Computed values

[r2SCAN] MoMnGaC in P-3m1, Cd substituting for Ga, 1 in 8: ΔE_sub = 0.8 eV
[PBEsol] Ta2TiMgO8 in C2, point defect Nb_Ti, 1 in 4: ΔE_sub = 2.2 eV